Computed values

According to r2SCAN+U, monoclinic LiCuO2 [C2/m] (temperature: 300) has a largest eigenvalue of κ_lat (r2SCAN+U, phonon BTE, T = 300 K) of 33.27 W m-1 K-1, an orientation-averaged κph at 300 K with all elements monoisotopic (Boltzmann transport, r2SCAN with a Hubbard U correction) of 15.74 W m-1 K-1, a Γ_4ph/Γ_total of heat-carrying phonons at 300 K (r2SCAN+U, BTE) of 15.0 %, a phonon mean free path at 50% cumulative lattice thermal conductivity at 300 K (BTE, r2SCAN+U) of 15.9 nm, an a-axis lattice thermal conductivity κ_lat at 300 K (r2SCAN+U, phonon BTE) of 6.12 W m-1 K-1 and a lattice thermal conductivity along the b axis at 300 K (BTE, r2SCAN+U) of 33.27 W m-1 K-1.
According to r2SCAN+U, rhombohedral CuBe3CoO5 [R3m] (temperature: 300) has a largest eigenvalue of κ_lat (r2SCAN+U, phonon BTE, T = 300 K) of 152.51 W m-1 K-1, an orientation-averaged κph at 300 K with all elements monoisotopic (Boltzmann transport, r2SCAN with a Hubbard U correction) of 118.42 W m-1 K-1, a Γ_4ph/Γ_total of heat-carrying phonons at 300 K (r2SCAN+U, BTE) of 4.8 %, a phonon mean free path at 50% cumulative lattice thermal conductivity at 300 K (BTE, r2SCAN+U) of 78.2 nm, an a-axis lattice thermal conductivity κ_lat at 300 K (r2SCAN+U, phonon BTE) of 152.51 W m-1 K-1 and a lattice thermal conductivity along the b axis at 300 K (BTE, r2SCAN+U) of 152.51 W m-1 K-1.
According to r2SCAN+U, CsCuO [Cmcm] (temperature: 300) has a largest eigenvalue of κ_lat (r2SCAN+U, phonon BTE, T = 300 K) of 2.24 W m-1 K-1, an orientation-averaged κph at 300 K with all elements monoisotopic (Boltzmann transport, r2SCAN with a Hubbard U correction) of 1.40 W m-1 K-1, a Γ_4ph/Γ_total of heat-carrying phonons at 300 K (r2SCAN+U, BTE) of 18.5 %, a phonon mean free path at 50% cumulative lattice thermal conductivity at 300 K (BTE, r2SCAN+U) of 6.5 nm, an a-axis lattice thermal conductivity κ_lat at 300 K (r2SCAN+U, phonon BTE) of 1.13 W m-1 K-1 and a lattice thermal conductivity along the b axis at 300 K (BTE, r2SCAN+U) of 0.79 W m-1 K-1.
At the r2SCAN+U level, triclinic BaNi7Al4Ti2O18 [P-1] (temperature: 300) (remark: without scattering by spins) shows a largest eigenvalue of κ_lat (r2SCAN+U, phonon BTE, T = 300 K) of 4.51 W m-1 K-1, an orientation-averaged κph at 300 K with all elements monoisotopic (Boltzmann transport, r2SCAN with a Hubbard U correction) of 4.15 W m-1 K-1, an a-axis lattice thermal conductivity κ_lat at 300 K (r2SCAN+U, phonon BTE) of 4.37 W m-1 K-1, a lattice thermal conductivity along the b axis at 300 K (BTE, r2SCAN+U) of 4.02 W m-1 K-1 and a κL along c at 300 K (r2SCAN+U, phonon BTE) of 4.11 W m-1 K-1.
According to r2SCAN+U, PbCoGeO4 [P21] (temperature: 300) (remark: without scattering by spins) has a largest eigenvalue of κ_lat (r2SCAN+U, phonon BTE, T = 300 K) of 1.14 W m-1 K-1, an orientation-averaged κph at 300 K with all elements monoisotopic (Boltzmann transport, r2SCAN with a Hubbard U correction) of 1.03 W m-1 K-1, an a-axis lattice thermal conductivity κ_lat at 300 K (r2SCAN+U, phonon BTE) of 0.97 W m-1 K-1, a lattice thermal conductivity along the b axis at 300 K (BTE, r2SCAN+U) of 1.14 W m-1 K-1 and a κL along c at 300 K (r2SCAN+U, phonon BTE) of 0.99 W m-1 K-1.
According to r2SCAN+U, tetragonal LiWOF4 [P4/n] (temperature: 300) (remark: without scattering by spins) has a largest eigenvalue of κ_lat (r2SCAN+U, phonon BTE, T = 300 K) of 4.23 W m-1 K-1, an orientation-averaged κph at 300 K with all elements monoisotopic (Boltzmann transport, r2SCAN with a Hubbard U correction) of 2.30 W m-1 K-1, an a-axis lattice thermal conductivity κ_lat at 300 K (r2SCAN+U, phonon BTE) of 1.32 W m-1 K-1, a lattice thermal conductivity along the b axis at 300 K (BTE, r2SCAN+U) of 1.32 W m-1 K-1 and a κL along c at 300 K (r2SCAN+U, phonon BTE) of 4.23 W m-1 K-1.
At the r2SCAN+U level, monoclinic BaCu2O4 [C2/m] (temperature: 300) shows a largest eigenvalue of κ_lat (r2SCAN+U, phonon BTE, T = 300 K) of 23.74 W m-1 K-1, an orientation-averaged κph at 300 K with all elements monoisotopic (Boltzmann transport, r2SCAN with a Hubbard U correction) of 9.90 W m-1 K-1, a Γ_4ph/Γ_total of heat-carrying phonons at 300 K (r2SCAN+U, BTE) of 11.8 %, a phonon mean free path at 50% cumulative lattice thermal conductivity at 300 K (BTE, r2SCAN+U) of 18.5 nm, an a-axis lattice thermal conductivity κ_lat at 300 K (r2SCAN+U, phonon BTE) of 2.08 W m-1 K-1 and a lattice thermal conductivity along the b axis at 300 K (BTE, r2SCAN+U) of 23.74 W m-1 K-1.
At the r2SCAN+U level, cubic Cu3MoO6 [Pa-3] (temperature: 300) (remark: without scattering by spins) shows a largest eigenvalue of κ_lat (r2SCAN+U, phonon BTE, T = 300 K) of 1.55 W m-1 K-1, an orientation-averaged κph at 300 K with all elements monoisotopic (Boltzmann transport, r2SCAN with a Hubbard U correction) of 1.56 W m-1 K-1, an a-axis lattice thermal conductivity κ_lat at 300 K (r2SCAN+U, phonon BTE) of 1.55 W m-1 K-1, a lattice thermal conductivity along the b axis at 300 K (BTE, r2SCAN+U) of 1.55 W m-1 K-1 and a κL along c at 300 K (r2SCAN+U, phonon BTE) of 1.55 W m-1 K-1.
At the r2SCAN+U level, ZnPt3O7 [Pmn21] (temperature: 300) shows a largest eigenvalue of κ_lat (r2SCAN+U, phonon BTE, T = 300 K) of 60.00 W m-1 K-1, an orientation-averaged κph at 300 K with all elements monoisotopic (Boltzmann transport, r2SCAN with a Hubbard U correction) of 32.88 W m-1 K-1, a Γ_4ph/Γ_total of heat-carrying phonons at 300 K (r2SCAN+U, BTE) of 8.0 %, a phonon mean free path at 50% cumulative lattice thermal conductivity at 300 K (BTE, r2SCAN+U) of 91.8 nm, an a-axis lattice thermal conductivity κ_lat at 300 K (r2SCAN+U, phonon BTE) of 60.00 W m-1 K-1 and a lattice thermal conductivity along the b axis at 300 K (BTE, r2SCAN+U) of 11.70 W m-1 K-1.
At the r2SCAN+U level, triclinic BiNiO3 (temperature: 300) (remark: without scattering by spins) shows a largest eigenvalue of κ_lat (r2SCAN+U, phonon BTE, T = 300 K) of 3.90 W m-1 K-1, an orientation-averaged κph at 300 K with all elements monoisotopic (Boltzmann transport, r2SCAN with a Hubbard U correction) of 3.24 W m-1 K-1, an a-axis lattice thermal conductivity κ_lat at 300 K (r2SCAN+U, phonon BTE) of 3.55 W m-1 K-1, a lattice thermal conductivity along the b axis at 300 K (BTE, r2SCAN+U) of 2.99 W m-1 K-1 and a κL along c at 300 K (r2SCAN+U, phonon BTE) of 3.11 W m-1 K-1.
At the r2SCAN+U level, delafossite CuGaO2 (temperature: 300) shows a largest eigenvalue of κ_lat (r2SCAN+U, phonon BTE, T = 300 K) of 41.82 W m-1 K-1, an orientation-averaged κph at 300 K with all elements monoisotopic (Boltzmann transport, r2SCAN with a Hubbard U correction) of 30.44 W m-1 K-1, a Γ_4ph/Γ_total of heat-carrying phonons at 300 K (r2SCAN+U, BTE) of 12.6 %, a phonon mean free path at 50% cumulative lattice thermal conductivity at 300 K (BTE, r2SCAN+U) of 132.6 nm, an a-axis lattice thermal conductivity κ_lat at 300 K (r2SCAN+U, phonon BTE) of 23.94 W m-1 K-1 and a lattice thermal conductivity along the b axis at 300 K (BTE, r2SCAN+U) of 23.94 W m-1 K-1.
According to r2SCAN+U, trigonal CuBe4O4F [P-3m1] (temperature: 300, grain: 20) has a largest eigenvalue of κ_lat (r2SCAN+U, phonon BTE, T = 300 K) of 138.65 W m-1 K-1, an orientation-averaged κph at 300 K with all elements monoisotopic (Boltzmann transport, r2SCAN with a Hubbard U correction) of 109.90 W m-1 K-1, a Γ_4ph/Γ_total of heat-carrying phonons at 300 K (r2SCAN+U, BTE) of 6.6 %, a phonon mean free path at 50% cumulative lattice thermal conductivity at 300 K (BTE, r2SCAN+U) of 58.2 nm, an a-axis lattice thermal conductivity κ_lat at 300 K (r2SCAN+U, phonon BTE) of 138.65 W m-1 K-1 and a lattice thermal conductivity along the b axis at 300 K (BTE, r2SCAN+U) of 138.65 W m-1 K-1.